DFT results

Within TASK, P_In point defect close to the Al2O3/InP(001) interface, In-terminated on the InP side (0.9 Å into the InP from interface 1, the upper cation-terminated (001) face of InP against Al2O3, at a site bonded to 2 O + 2 P) (remark: one site in one model; a metastable level in HSE06; includes a wider rearrangement of the stack; a charge may be bound only by the small cell; the same calculation in HSE06 missed its lab check) is found to have a transition level above valence band of InP (+1/0) of 0.50 eV.